Compound; Symmetry; Case; Theory; Ionisation energy [eV]
ZnBeSe2; P-4m2; (112) surface; DFT-r2SCAN; 6.1
BeCuGaSe3; I-42d; (1 1 0) surface; DFT-r2SCAN; 5.3